compound	system	method	remark	result
bare NiAl(110) surface	C atom (in a molecule with no bond to the surface; bonded to 3 H and C) of intact adsorbed Pt(MeCp)Me3, adsorbate coverage of 1.08 per nm²	PBEsol ΔSCF on r²SCAN+rVV10 geometries	its lab check passed, but had no case like this	core-level C 1s binding energy (from the Fermi level, calibrated to one measured line) 284.82 eV
hydroxylated β-Ga2O3(010), with 5.8 terminal OH and 5.8 bridging OH per nm²	C atom (in C2H6Al; bonded to 3 H and Al; C-Al 1.99 Å) of the adsorbed product of the step O-H* + AlMe3 → O-AlMe2* + CH4, coverage 0.73 per nm²	PBEsol ΔSCF on r²SCAN+rVV10 geometries	its lab check passed, but had no case like this; the product may have lower forms	core-level C 1s binding energy (from the vacuum level of the adsorbate-free surface, calibrated to one measured line) 287.94 eV
bare (111)-oriented aluminum surface	C atom (bonded to 3 H and N; one of 4 alike) of intact adsorbed Hf(NEtMe)4, adsorbate coverage of 0.69 per nm²	r²SCAN ΔSCF on r²SCAN+rVV10 geometries	its lab check passed, but had no case like this	core-level C 1s binding energy (from the Fermi level, calibrated to one measured line) 285.79 eV
hydroxylated monoclinic HfO2(001), with 7.6 bridging OH per nm²	C atom (in C5HF6O2; bonded to H and 2 C) of reacted hexafluoroacetylacetone (enol) (split into C5HF6O2 (on Hf) and H (on O)), coverage 0.95 per nm²	PBEsol ΔSCF on r²SCAN+rVV10 geometries	its lab check passed, but had no case like this; other products may be lower	core-level C 1s binding energy (from the vacuum level of the adsorbate-free surface, calibrated to one measured line) 289.82 eV
AlN(10-10) with one NH2 on each surface Al atom and one H on each surface N atom	C atom (in C3H10AlN2O; bonded to 3 H and C; one of 2 alike) of the adsorbed product of the step N-AlMe(OiPr)* + N2H4 → N-Al(OiPr)(NHNH2)* + CH4 (earlier: AlMe2(OiPr) monomer binds at N-H and loses Me as CH4), adsorbate coverage of 1.08 per nm²	PBEsol ΔSCF on r²SCAN+rVV10 geometries	its lab check passed, but had no case like this; the product may have lower forms	core-level C 1s binding energy (from the vacuum level of the adsorbate-free surface, calibrated to one measured line) 289.28 eV
W(110) surface with a 1/2 ML (2×1) oxygen overlayer in threefold sites	C atom (in C2H5; bonded to 2 H and C, and to 2 W of the surface) of the adsorbed product of the step ZnEt2 → ZnEt* + Et*, adsorbate coverage of 0.88 per nm²	r²SCAN ΔSCF on r²SCAN+rVV10 geometries	its lab check passed, but had no case like this; the product may have lower forms	core-level C 1s binding energy (from the Fermi level, calibrated to one measured line) 283.69 eV
pristine Si0.5Ge0.5(100) with buckled dimers in a p(2×2) arrangement	C atom (bonded to H and 2 C; C-C 1.37 to 1.43 Å) of intact adsorbed Ru(EtCp)2, adsorbate coverage of 0.82 per nm²	HSE06 ΔSCF on r²SCAN+rVV10 geometries	its lab check passed, but had no case like this; one random arrangement of the alloy; partly dissociated, with a bond stretched by over 18%; less sure, as electrons probably drifted into a level that the hole pulls down	core-level C 1s binding energy (from the vacuum level of the adsorbate-free surface, calibrated to one measured line) 289.18 eV
bare (0001)-oriented cobalt surface	C atom (bonded to 3 H and N; one of 2 alike) of intact adsorbed 1,3-dimethylimidazol-2-ylidene, adsorbate coverage of 1.19 per nm²	r²SCAN ΔSCF on r²SCAN+rVV10 geometries	its lab check passed, but had no case like this; the hole is probably overscreened in this small cell	core-level C 1s binding energy (from the Fermi level, calibrated to one measured line) 285.98 eV
bare InP(110)	C atom (in CH3; bonded to 3 H, and to P of the surface) of reacted InMe3 (split into C2H6In (on In and P) and CH3 (on P)), coverage 0.68 per nm²	r²SCAN ΔSCF on r²SCAN+rVV10 geometries	its lab check passed, but had no case like this; other products may be lower	core-level C 1s binding energy (from the vacuum level of the adsorbate-free surface, calibrated to one measured line) 289.60 eV
hydroxylated monoclinic ZrO2(-111), with 4.5 bridging OH per nm²	C atom (bonded to 3 H and N; C-N 1.46 Å; one of 7 alike) of intact adsorbed Zr(NMe2)4, coverage 0.75 per nm²	HSE06 ΔSCF on r²SCAN+rVV10 geometries	its lab check passed, but had no case like this; a bond of the surface opens	core-level C 1s binding energy (from the vacuum level of the adsorbate-free surface, calibrated to one measured line) 289.88 eV
bare TiO2 anatase (101) surface	C atom (in C4H12HfN2; bonded to 3 H and N; one of 4 alike) of the adsorbed product of the step Hf(NMe2)3* → Hf(NMe2)2* + NMe2* (earlier: Hf(NMe2)4 dissociates at its bond to NMe2), adsorbate coverage of 0.86 per nm²	r²SCAN ΔSCF on r²SCAN+rVV10 geometries	its lab check passed, but had no case like this; the product may have lower forms	core-level C 1s binding energy (from the vacuum level of the adsorbate-free surface, calibrated to one measured line) 290.53 eV
zinc-blende ZnS(110) with a monolayer of H2S (one per top-layer Zn) that is one-third dissociated to SH and H	C atom (in C2H5Zn; bonded to 2 H, C and Zn) of the adsorbed product of the step S-H* + ZnEt2 → S-ZnEt* + C2H6, adsorbate coverage of 0.82 per nm²	r²SCAN ΔSCF on r²SCAN+rVV10 geometries	its lab check passed, but had no case like this; the surface is metastable, as it has a lower form; the product may have lower forms	core-level C 1s binding energy (from the vacuum level of the adsorbate-free surface, calibrated to one measured line) 287.46 eV
bare (111)-oriented rhodium surface	C atom (in CH3; bonded to 3 H, and to 3 Rh of the surface) of the adsorbed product of the step NMe2* → NMe* + CH3* (earlier: NMe2 is adsorbed alone), adsorbate coverage of 1.01 per nm²	PBEsol ΔSCF on r²SCAN+rVV10 geometries	its lab check passed, but had no case like this; the product may have lower forms	core-level C 1s binding energy (from the Fermi level, calibrated to one measured line) 284.16 eV
clean, distorted cubic TaN(100) surface	C atom (bonded to 2 H, N and C; one of 4 alike) of intact adsorbed SiH2(NEt2)2, adsorbate coverage of 0.65 per nm²	r²SCAN ΔSCF on r²SCAN+rVV10 geometries	its lab check passed, but had no case like this; the thin slab distorts; the surface is metastable, as it has a lower form; the slab is probably too thin, so it may be 0.4 eV off; the hole is probably overscreened in this small cell	core-level C 1s binding energy (from the Fermi level, calibrated to one measured line) 286.83 eV
bare (100)-oriented copper surface	C atom (in C6H16NSi; bonded to H, N and 2 C; one of 2 alike) of reacted SiH3(NiPr2) (split into C6H16NSi (on Cu) and H (on Cu)), adsorbate coverage of 0.99 per nm²	PBEsol ΔSCF on r²SCAN+rVV10 geometries	its lab check passed, but had no case like this; other products may be lower; the hole is probably overscreened in this small cell	core-level C 1s binding energy (from the Fermi level, calibrated to one measured line) 285.56 eV
hydroxylated α-Al2O3(1-102), with 4.1 terminal OH and 4.1 bridging OH per nm²	C atom (bonded to 3 H and C) of intact adsorbed acetic acid, coverage 0.82 per nm²	HSE06 ΔSCF on r²SCAN+rVV10 geometries	a bond of the surface opens	core-level C 1s binding energy (from the vacuum level of the adsorbate-free surface, calibrated to one measured line) 290.06 eV
bare InAs(110) surface	C atom (in CH3; bonded to 3 H, and to In of the surface) of the adsorbed product of the step AlMe3 → AlMe2* + Me*, adsorbate coverage of 0.64 per nm²	HSE06 ΔSCF on r²SCAN+rVV10 geometries	its lab check passed, but had no case like this; the product may have lower forms	core-level C 1s binding energy (from the vacuum level of the adsorbate-free surface, calibrated to one measured line) 287.69 eV
bare GaN(10-10) surface	C atom (bonded to H and 2 C; one of 4 alike) of intact adsorbed MgCp2, adsorbate coverage of 1.01 per nm²	PBEsol ΔSCF on r²SCAN+rVV10 geometries	its lab check passed, but had no case like this; partly dissociated, with a bond stretched by over 18%	core-level C 1s binding energy (from the vacuum level of the adsorbate-free surface, calibrated to one measured line) 289.51 eV
bare Ge(100), with buckled dimers (p(2×2))	C atom (bonded to H and 2 C) of intact adsorbed hexafluoroacetylacetone (enol), coverage 0.78 per nm²	r²SCAN ΔSCF on r²SCAN+rVV10 geometries	its lab check passed, but had no case like this	core-level C 1s binding energy (from the vacuum level of the adsorbate-free surface, calibrated to one measured line) 289.31 eV
bare GaAs(110) surface	C atom (bonded to H, O and 2 C) of intact adsorbed iPrOH, adsorbate coverage of 0.74 per nm²	r²SCAN ΔSCF on r²SCAN+rVV10 geometries	its lab check passed, but had no case like this	core-level C 1s binding energy (from the vacuum level of the adsorbate-free surface, calibrated to one measured line) 292.00 eV
non-crystalline InGaZnO4 carrying 6.9 OH per nm² of surface	C atom (in C6H17HfN2O; bonded to 2 H, N and C; C-N 1.46 Å, C-C 1.53 Å) of the adsorbed product of the step O-Hf(NEtMe)3* + H2O → O-Hf(NEtMe)2(OH)* + HNEtMe (earlier: Hf(NEtMe)4 binds at O-H and loses NEtMe as HNEtMe), adsorbate coverage of 0.86 per nm²	HSE06 ΔSCF on r²SCAN+rVV10 geometries	its lab check passed, but had no case like this; one small patch, and a learned potential made the glass; the surface is metastable, as it has a lower form; the product may have lower forms	core-level C 1s binding energy (from the vacuum level of the adsorbate-free surface, calibrated to one measured line) 289.76 eV
hydroxylated hexagonal La2O3(0001), with 10.0 OH per nm²	C atom (bonded to 3 H and O) of intact adsorbed MeOH, coverage 0.83 per nm²	HSE06 ΔSCF on r²SCAN+rVV10 geometries	its lab check passed, but had no case like this; one of several forms of this termination; the surface is metastable, as it has a lower form; a bond of the surface opens; a little less sure, as it converged slowly	core-level C 1s binding energy (from the vacuum level of the adsorbate-free surface, calibrated to one measured line) 290.55 eV
bare (111) surface of cubic bixbyite In2O3	C atom (bonded to H, 2 C and Hf; one of 5 alike) of intact adsorbed HfCp(NMe2)3, adsorbate coverage of 0.56 per nm²	PBEsol ΔSCF on r²SCAN+rVV10 geometries	its lab check passed, but had no case like this; at best metastable, as a reacted form is lower	core-level C 1s binding energy (from the vacuum level of the adsorbate-free surface, calibrated to one measured line) 290.06 eV
(101) surface of α-cristobalite SiO2 bearing 2.4 trimethylsiloxy and 2.4 OH groups per square nanometer	surface C atom (bonded to 3 H, and to S of the adsorbate; 1.0 Å below the adsorbate-free surface's top heavy atom) beside reacted SF4 (split into CH3F3S (with CH3 from the slab, with no bond to the surface) and F (on Si)), adsorbate coverage of 0.61 per nm²	PBEsol ΔSCF on r²SCAN+rVV10 geometries	its lab check passed, but had no case like this; one of several forms of this termination; other products may be lower	core-level C 1s binding energy (from the vacuum level of the adsorbate-free surface, calibrated to one measured line) 290.35 eV